Compound, Space group, System, Method, Remark, Result
Al4Pt2RhRu, "P4mm, tetragonal", "manganese atom occupying a ruthenium lattice site, 1 in 4", HSE06 hybrid DFT, doubtful: it includes the strain energy of another functional's geometry, substitution energy 2.2 eV
LuRb3F6, "C2/m, monoclinic", "oxygen atom occupying a fluorine lattice site (3-fold site), 1 in 18", r2SCAN meta-GGA, -, substitution energy 4.1 eV
VTe4, -, two-dimensional crystal, DFT (PBEsol), -, work function 4.9 eV
Sc5Si3, "P6_3/mcm, hexagonal", -, DFT (PBEsol), -, density of states within about 0.4 eV of the Fermi level 0.697 states/eV per atom
ZnCd3S4, "R3m, rhombohedral", -, HISS, -, calculated smallest direct gap 2.695 eV
BaMg2LaCo, P4/mmm, -, r2SCAN meta-GGA, -, lattice constant a 5.343 Å; lattice constant c 4.996 Å
AlPt3Mg2, "Cmmm, orthorhombic", "(010) slab, 6.2 Å film", HSE06 hybrid DFT, -, calculated band gap 0.0 eV
Na2H4NiSe2O10, "P-1, triclinic", -, r2SCAN meta-GGA, -, calculated widest gap near the Fermi level 3.030 eV; calculated gap between filled and empty levels 3.030 eV
ZrHf2C3, "I4/mmm, tetragonal", "(110) slab, 9.3 Å film", r²SCAN+SOC, doubtful: it includes the strain energy of another functional's geometry, surface energy 1.8 J/m²
HfO2, "Pmn2_1, orthorhombic", "(100) slab, 8.5 Å film", HSE06 hybrid DFT, -, ionization energy 6.2 eV
Cd2SiO4, Fddd, "neutral Cd-on-Si antisite, 28-atom cell", r2SCAN meta-GGA, -, net spin moment of the cell 2 μB; largest spin moment on one atom 0.323 μB
AlTa3B8, "P6/mmm, hexagonal", "niobium atom occupying a tantalum lattice site (site 1 of 2), 1 in 12", PET-OMat-S (machine-learned potential), -, substitution energy -0.2 eV